Calculated properties

| crystal | space group | system | theory | remark | interstitial Cl–vacancy binding energy without zero-point correction (positive = attractive) [eV] | Cl–vacancy binding energy (relative to interstitial Cl, positive for attraction, with r2SCAN ZPE correction) [eV] |
|---|---|---|---|---|---|---|
| NiAl | Pm-3m | Cl trapped at a vacancy of Ni, Cl next to 8 Al and 6 Ni | PBEsol on rescaled r²SCAN geometries | not checked against measurements; the small cell strains the interstitial, raising its energy | 3.09 | 3.13 |
| ruthenium monosilicide (RuSi) | Pm3̄m, cubic | bound Cl–vacancy pair, with the vacancy on the Ru site,, Cl next to 6 Si and 2 Ru | r²SCAN+rVV10 on rescaled r²SCAN geometries | not checked against measurements; the small cell strains the interstitial, raising its energy | 4.63 | 4.65 |